DFT results

According to DFT (PBEsol), Co (P63/mmc) (under a constant hydrostatic tension of 2 GPa, in tension along [0001], other stresses relaxed, stress and strain counted from the hydrostatic state) (remark: past the first instability in PBEsol) has a separation of the neighboring cobalt atoms pulled apart most under tensile loading to 27.5% strain of 2.887 Å, a separation of the neighboring cobalt atoms pulled apart most under tensile loading to 30% strain of 2.930 Å and a separation of the neighboring cobalt atoms pulled apart most under tensile loading to 32.5% strain of 2.973 Å.